Simulation summary

According to MACE-MPA-0 (machine-learned potential), tetragonal Co₃Ni₅ in No. 119 has a K_0 of 221 GPa.
According to HSE06+D3(BJ), C2H8ClNOPb in P-1 has a K_0 of 7 GPa.
According to PET-OMat-S (machine-learned potential), cubic Co₂InMn in No. 225 has a K_0 of 142 GPa.
At the r²SCAN level, cubic CGaHf₃ in No. 221 shows a K_0 of 156 GPa.
At the PBEsol level, monoclinic GeSc₆Se₂Te₃ in No. 12 shows a K_0 of 77 GPa.
At the PET-MAD-S 1.6 (machine-learned potential) level, hexagonal CaGeHg in No. 186 shows a K_0 of 54 GPa.
At the PET-OMat-S (machine-learned potential) level, trigonal Co₃GeZn₂ in No. 164 shows a K_0 of 171 GPa.
According to HISS, tetragonal AuPSr in No. 119 has a K_0 of 73 GPa.